| crystal | symmetry | case | theory | remark | result |
|---|---|---|---|---|---|
| LuZnSn | F-43m, no. 216 | - | LDA | - | density of states within about 0.2 eV of the Fermi level 0.478 states/eV per atom; mean Fermi velocity 6.631 10⁵ m/s; shear modulus (Hill average) 32.12 GPa; Young's modulus (Hill average) 84.62 GPa; elastic constant C11 134.3 GPa; elastic constant C12 48.59 GPa |
| B2AsSb | P-4m2, no. 115 | (001)-plane biaxial strain: -0.75% | GGA-PBEsol | - | lattice constant a 3.508 Å; lattice constant c 5.043 Å; density 5.839 g/cm³; mean distance to the nearest neighbour 2.132 Å; shortest distance from Sb to its first shell of neighbours 2.222 Å; longest distance from Sb to its first shell of neighbours 2.222 Å |
| GeSi3 | P-4m2, no. 115 | (110)-plane biaxial strain: +3.6% | GGA-PBEsol | - | bulk modulus 72 GPa |
| Cu3Au-type TaIr3 | - | - | LDA | - | density of states within about 0.2 eV of the Fermi level 0.361 states/eV per atom; mean Fermi velocity 6.243 10⁵ m/s |
| La3PbTe4 | Pm-3m | - | rev-vdW-DF2 | - | energy of formation -1.26 eV per atom |
| Ag2InSn | P4/mmm, no. 123 | - | PBE+SOC | - | density of states within about 0.2 eV of the Fermi level 0.340 states/eV per atom; mean Fermi velocity 11.23 10⁵ m/s |
| Al4PAs3 | I-42m, no. 121 | - | GGA-PBE | without LO-TO splitting | top optical phonon 396 cm⁻¹ |
| InAlN2 | Pmc2_1, no. 26 | - | GGA-PBEsol | without LO-TO splitting | top optical phonon 708 cm⁻¹ |